Simulation summary

1. AgCd2GaSe4 in No. 121: vdW-DF-cx (remark: doubtful: it includes the strain energy of another functional's geometry) formation energy -0.4 eV atom⁻¹